Simulation summary

Crystal; Symmetry; Functional; Result
monoclinic SnCuLa₂O₆; P2₁/m, #11; r2SCAN meta-GGA; "hole mass (at 14° from c) 2.9 m_e; hole mass (at 14° from the normal to the bc plane) 3.9 m_e; hole mass (along b) 4.1 m_e"
monoclinic InYBaO₄; P2₁/c, #14; r2SCAN meta-GGA; "hole mass (along b) 0.57 m_e; hole mass (along c) 3.2 m_e"
monoclinic Mo₄Y₂BaO₁₆; C2/c, #15; r2SCAN meta-GGA; "hole mass (at 7° from the normal to the bc plane) 4.0 m_e; hole mass (at 7° from c) 8.8 m_e; hole mass (along b) 16 m_e"
monoclinic CdAg₂P₂S₆; C2/c, #15; r2SCAN+rVV10; "hole mass (along b) 0.97 m_e; hole mass (at 2° from a) 1.6 m_e; hole mass (at 2° from the normal to the ab plane) 4.5 m_e"
orthorhombic CdHgSe₂; Pmn2₁, #31; r2SCAN+rVV10; "hole mass (along a) 0.54 m_e; hole mass (along b) 0.94 m_e; hole mass (along c) 1.2 m_e"
monoclinic CrTl₃Se₃; P2₁/m, #11; r2SCAN+rVV10; "hole mass (along a) 0.19 m_e; hole mass (along b) 0.31 m_e; hole mass (normal to the ab plane) 29 m_e"
monoclinic AuAgF₄; C2/c, #15; r2SCAN+rVV10; "hole mass (along b) 1.5 m_e; hole mass (along [101]) 3.4 m_e"
monoclinic RbCs₂BAs₂; C2/c, #15; r2SCAN+rVV10; "hole mass (at 10° from the normal to the ab plane) 2.2 m_e; hole mass (along b) 3.0 m_e; hole mass (at 10° from a) 5.0 m_e"
triclinic Mo₂AlLiO₈; P1̄, #2; r2SCAN meta-GGA; "hole mass (at 15° from the normal to the ab plane) 8.3 m_e; hole mass (at 24° from [11−1]) 12 m_e; hole mass (at 15° from b) 22 m_e"
monoclinic YLi₃Br₆; C2, #5; r2SCAN+rVV10; "hole mass (at 11° from the normal to the ab plane) 0.97 m_e; hole mass (at 11° from a) 2.8 m_e; hole mass (along b) 5.3 m_e"
monoclinic Pm₂LaRb₃S₆; C2/m, #12; r2SCAN+rVV10; "hole mass (along a) 0.79 m_e; hole mass (along b) 0.79 m_e; hole mass (normal to the ab plane) 4.0 m_e"
FrLiZnSe2; I-4m2; r2SCAN+rVV10; "hole mass (in the ab plane) 1.0 m_e; hole mass (along c) 2.5 m_e"
warwickite-type CoFeO₄B; -; r2SCAN+U; "hole mass (along b) 3.9 m_e; hole mass (along a) 4.0 m_e; hole mass (along c) 17 m_e"
rhombohedral PaCe₃Na₃S₈; R3̄m, #166; r2SCAN+rVV10; hole mass (in the ab plane) 19 m_e
monoclinic InK₃Cl₆; P2₁/c, #14; r2SCAN+rVV10; "hole mass (at 10° from c) 2.8 m_e; hole mass (along b) 4.4 m_e; hole mass (at 10° from the normal to the bc plane) 5.6 m_e"
Tl2GdP2S7; C2/m; r2SCAN+rVV10; "hole mass (along b) 0.64 m_e; hole mass (at 3° from the normal to the bc plane) 2.7 m_e; hole mass (at 3° from c) 3.0 m_e"
orthorhombic Sr₇SiN₆; Pbcn, #60; r2SCAN meta-GGA; "hole mass (along c) 4.3 m_e; hole mass (along a) 12 m_e; hole mass (along b) 16 m_e"
CeBr4; C2/m; r2SCAN+rVV10; "hole mass (along b) 2.6 m_e; hole mass (at 17° from the normal to the bc plane) 3.4 m_e; hole mass (at 17° from c) 5.6 m_e"
monoclinic HfNp₂Tl₂S₆; C2/m, #12; r2SCAN+rVV10; "hole mass (along b) 5.7 m_e; hole mass (along a) 6.3 m_e"
monoclinic IrInCa₂O₆; P2₁/c, #14; r2SCAN meta-GGA; "hole mass (at 26° from the normal to the bc plane) 2.4 m_e; hole mass (along b) 3.7 m_e; hole mass (at 6° from [10−1]) 14 m_e"
trigonal ScYRbBr₆; P3̄1c, #163; r2SCAN+rVV10; "hole mass (in the ab plane) 6.0 m_e; hole mass (along c) 23 m_e"
LiAl(PO4)(OH); P-1; r2SCAN meta-GGA; "hole mass (at 17° from [1−11]) 2.0 m_e; hole mass (at 11° from [111]) 6.6 m_e; hole mass (at 16° from [10−1]) 16 m_e"
orthorhombic RbMgN₂H₃; Pnma, #62; r2SCAN+rVV10; hole mass (along b) 0.69 m_e
rhombohedral Pb₂GeI₆; R3̄m, #166; r2SCAN+rVV10; "hole mass (in the ab plane) 1.9 m_e; hole mass (along c) 1.9 m_e"